Task: estimate the PBEsol result for Li8HfO6 in R-3 (+1.2% biaxial strain in the (0001) plane).
Answer: hole mass (harmonic mean over directions) 1.227 m_e, energy relative to the unstrained cell 1.302 meV/atom and mean in-plane stress, positive in tension 2.431 GPa

Q: What does PBE+D4 give for CdSe₅ in Pmn2₁?
A: The hole mass (harmonic mean over directions) is 0.644 m_e.

Task: estimate the revPBE+D3(BJ) result for Cs2PbSnI6 in P4/m.
Answer: hole mass (harmonic mean over directions) 0.098 m_e

Task: estimate the PBEsol result for SnSiO₄ in P6₃mc (remark: doubtful).
Answer: hole mass (harmonic mean over directions) 2.800 m_e

Task: estimate the PBEsol result for spinel MgRh₂O₄ ((111) in-plane biaxial strain of +1%) (remark: doubtful).
Answer: hole mass (harmonic mean over directions) 2.909 m_e

Q: What does WC give for AuCu₇O₄ in P2/m?
A: The hole mass (harmonic mean over directions) is 0.323 m_e.

Q: What does rev-vdW-DF2 give for AlB₂N₃ in Fmm2 (remark: doubtful)?
A: The hole mass (harmonic mean over directions) is 1.003 m_e.

Task: estimate the WC result for LaYSc2O6 in P3m1.
Answer: hole mass (harmonic mean over directions) 1.208 m_e

Task: estimate the PBEsol result for MgZnSe2 in Cm.
Answer: hole mass (harmonic mean over directions) 0.379 m_e

Q: What does PW91 give for wurtzite ZnTe?
A: The hole mass (harmonic mean over directions) is 0.210 m_e.
Experiment gives ZnTe (phase not stated) a hole mass of 0.6 m_e (300 K, zincblende and wurtzite not distinguished).

Q: What does WC give for Hf₃TiO₈ in P-4m2 (remark: doubtful)?
A: The hole mass (harmonic mean over directions) is 1.120 m_e.

Q: What does LDA give for 4H-SiC in P63mc (+1% biaxial strain in the (11-20) plane)?
A: The hole mass (harmonic mean over directions) is 0.700 m_e, the energy relative to the unstrained cell is 3.510 meV/atom and the mean in-plane stress, positive in tension is 5.395 GPa.
In the lab, unstrained SiC (4H, P63mc) shows a hole mass of 1 m_e (300 K).